When TiSi (Fm-3m) is calculated with GGA-PBEsol, the N(E) within ~0.2 eV of E$_{F}$ is 0.301 states/eV per atom and the mean Fermi velocity ⟨v$_{F}$⟩ is 3.494 10⁵ m/s.
We ran SevenNet-l3i5 (machine-learned potential) on ordered In$_{0.5}$Al$_{1.5}$O$_{3}$ (Cm, #8) (biaxial ε$_{∥}$ = -1.6%, (001) plane) and found that its cell volume per atom is 10 Å³ per atom.